1. GeTaCSn in P3m1: DFT-PBEsol density of states within about 0.2 eV of the Fermi energy 0.646 states/eV per atom
2. LaVO₂S in P4/mmm, at 8 gigapascals: DFT-PBEsol lattice parameter along the a axis 3.860 angstrom, unit-cell edge length c 4.484 angstrom, mass per unit volume 6.312 g/cc, nearest-neighbor distance averaged over all atoms 2.152 angstrom, shortest bond length from V to its first coordination sphere 1.930 angstrom, longest V–neighbour distance in the first coordination sphere 1.930 angstrom
3. CsLi₂Cl₃ in Cmcm: DFT (r2SCAN) mass per unit volume 2.626 g/cc, nearest-neighbor distance averaged over all atoms 2.523 angstrom, lattice parameter along the a axis 9.602 angstrom, unit-cell edge length b 11.57 angstrom, unit-cell edge length c 5.765 angstrom, ⟨dNN⟩ (Li site, 6-fold coordination) 2.517 angstrom
4. TaNbO₅ in P2₁/m, under uniaxial strain of -2.4% in the [010] direction: DFT-PBEsol strain-induced change in total energy 6.293 meV atom⁻¹, tension-positive uniaxial stress -5.824 GPa
5. In₅Ga₃N₈ in P-4, +0.5% isotropic strain within the (001) plane: PET-OMAD-S (machine-learned potential) strain-induced change in total energy 0.330 meV atom⁻¹, ⟨σ∥⟩ (tension positive) 0.774 GPa
6. HfTi₃Ge₂Si₆ in P2, at 6 gigapascals: DFT-PBE longest Si–neighbour distance in the first coordination sphere 3.289 angstrom, volumetric change -4.108 %
7. C2SiN4 in I-42d: HSE06@PBE theoretical E_gap 4.05 eV
8. Pt₂Au₂CdGe in P-6m2: DFT-PBE ΔEf -0.10 eV per atom